C16H48Ge4Al2P2 (P-1) was studied in evGW0@r2SCAN, where its calculated lowest direct bandgap equals 6.628 eV.
Within HSE06, trigonal HfSn₂ZrSe₈ (P3m1, trigonal) is found to have a calculated lowest direct bandgap of 1.658 eV.
Within PBEsol, rhombohedral ScGaB₂O₆ (R-3, rhombohedral) is found to have a calculated lowest direct bandgap of 4.580 eV.
Within HSE06, ZnGeO₃ ilmenite (+4.5% shear deformation between [1-100] and [0001]) is found to have a calculated lowest direct bandgap of 4.596 eV, a strain-induced change in total energy of 2.015 meV/atom and a shear stress τ of 1.421 GPa.
monoclinic Mg₃HgZn₂S₆ (Cm, monoclinic) was studied in TASK, where its calculated lowest direct bandgap equals 3.108 eV.
Within r2SCAN, monoclinic Ca₂Si₃O₈ (C2/m, monoclinic) (-1% isotropic strain within the (001) plane) is found to have a calculated lowest direct bandgap of 5.525 eV.
Within evGW@r2SCAN, In2Ga3P4As (Cm) is found to have a calculated lowest direct bandgap of 1.890 eV.
rhombohedral Na₄ZnP₂ (R-3m, rhombohedral) was studied in PBEsol+U, where its calculated lowest direct bandgap equals 0.930 eV.